{"formula": "suredaite (PbSnS3)", "xc": "r2SCAN+rVV10", "elastic constant (C11) [GPa]": 41.0, "elastic constant (C12) [GPa]": 24.1, "elastic constant (C13) [GPa]": 24.1, "elastic constant (C22) [GPa]": 102, "elastic constant (C23) [GPa]": 25.0, "elastic constant (C33) [GPa]": 60.3}
{"formula": "CaAs3", "sg": "P-1", "xc": "r2SCAN", "elastic constant (C11) [GPa]": 105, "elastic constant (C12) [GPa]": 21.2, "elastic constant (C13) [GPa]": 21.3, "elastic constant (C22) [GPa]": 78.4, "elastic constant (C23) [GPa]": 24.7, "elastic constant (C33) [GPa]": 98.5}
{"formula": "CuAu6In", "sg": "P4/mmm", "xc": "r2SCAN", "elastic constant (C11) [GPa]": 153, "elastic constant (C12) [GPa]": 135, "elastic constant (C13) [GPa]": 132, "elastic constant (C33) [GPa]": 150, "elastic constant (C44) [GPa]": 20.6, "elastic constant (C66) [GPa]": 17.4}
{"formula": "Sr2ZnSi", "sg": "Amm2", "xc": "r2SCAN", "elastic constant (C11) [GPa]": 93.9, "elastic constant (C12) [GPa]": 12.8, "elastic constant (C13) [GPa]": 21.2, "elastic constant (C22) [GPa]": 68.6, "elastic constant (C23) [GPa]": 23.2, "elastic constant (C33) [GPa]": 47.4}